First-principles data

TiSi (Cmmm), (100) surface, 7.2 Å film
functional: r2SCAN+rVV10
remark: doubtful: it includes the strain energy of another functional's geometry
γ_surf: 1.85 J/m2

SnHgN₂ (P3m1), (112̄0) slab, t_film = 7.1 Å
functional: GGA-PBEsol
γ_surf: 0.82 J/m2

ThCr2Si2-type Ba-122, (100) slab, t_film = 4.0 Å
functional: MACE-MPA-0 (machine-learned potential)
γ_surf: 0.93 J/m2

NaBiSSe (R3m), (11-20) surface, 8.2 Å film
functional: GGA-PBEsol
γ_surf: 0.44 J/m2

scotlandite (lead(II) sulfite), (010) slab, t_film = 10.6 Å
functional: SCAN
remark: doubtful: it includes the strain energy of another functional's geometry
γ_surf: 0.43 J/m2

TiTaCN (R3m), (11-20) surface, 6.1 Å film
functional: GGA-PBEsol
γ_surf: 3.27 J/m2

Ga₄CoTh (Cmcm), (110) slab, t_film = 4.0 Å
functional: GGA-PBEsol
γ_surf: 1.39 J/m2

ZnCdSe₂ (P3m1), (112̄0) slab, t_film = 4.1 Å
functional: vdW-DF2
γ_surf: 0.28 J/m2

zinc-blende CuCl (F-43m), (110) surface, 7.5 Å film
functional: r2SCAN+D3(BJ)
remark: doubtful: it includes the strain energy of another functional's geometry
γ_surf: 0.21 J/m2

TiBi2AlO6 (R-3), (11-20) surface, 5.5 Å film
functional: r²SCAN
γ_surf: 0.49 J/m2

tetragonal caesium bifluoride, (100) slab, t_film = 12.2 Å
functional: DFT-LDA
remark: doubtful: it includes the strain energy of another functional's geometry
γ_surf: 0.29 J/m2

wurtzite boron monophosphide (P6₃mc), (101̄0) slab, t_film = 5.5 Å
functional: PET-OMat-S (machine-learned potential)
γ_surf: 1.48 J/m2

Si2N2O (Cmc21), (110) surface, 4.7 Å film
functional: MACE-MPA-0 (machine-learned potential)
γ_surf: 1.73 J/m2

BaHfZn2 (P4/mmm), (110) surface, 5.0 Å film
functional: GGA-PBE
γ_surf: 0.68 J/m2

TiIrO4 (Cmmm), (100) surface, 12.7 Å film
functional: MACE-MPA-0 (machine-learned potential)
γ_surf: 1.04 J/m2

CuCoSi₄ (R3̄m), (112̄0) slab, t_film = 3.9 Å
functional: r²SCAN
remark: doubtful: it includes the strain energy of another functional's geometry
γ_surf: 1.36 J/m2

Al3As2Sb (I-4m2), (100) surface, 4.2 Å film
functional: rSCAN
remark: doubtful: it includes the strain energy of another functional's geometry
γ_surf: 0.60 J/m2

AlInN₂ (Pmn2₁), (100) slab, t_film = 4.9 Å
functional: GGA-PBEsol
γ_surf: 1.78 J/m2

NbTiO4 (Cmmm), (100) surface, 9.9 Å film
functional: GGA-PBEsol
γ_surf: 0.96 J/m2

Si₂CGe (P3m1), (112̄0) slab, t_film = 6.9 Å
functional: DFT-LDA
remark: doubtful: it includes the strain energy of another functional's geometry
γ_surf: 0.66 J/m2

Zn₄CdS₅ (R3m), (112̄0) slab, t_film = 3.8 Å
functional: PET-OMAD-S+D3(BJ) (machine-learned potential)
γ_surf: 0.62 J/m2

Ni₃Fe₂Mn (P2/m), (001) slab, t_film = 12.2 Å
functional: PET-OMat-S (machine-learned potential)
γ_surf: 2.12 J/m2

elemental mercury (Hg) (P6₃/mmc), (112̄0) slab, t_film = 16.2 Å
functional: GGA-PBEsol
γ_surf: 0.28 J/m2

CrMo₃N₄ (P3̄m1), (101̄0) slab, t_film = 12.2 Å
functional: SevenNet-l3i5 (machine-learned potential)
γ_surf: 1.82 J/m2